Calculated properties

Al5 As3 In2 N4 [Cm] by AM05 → calculated bandgap 0.0 eV
Al1 Mo1 V4 [P4/mmm] by PET-MAD-S 1.6 (machine-learned potential) → lowest optical-branch frequency at the BZ center (negative for an imaginary mode) 104.0 1/cm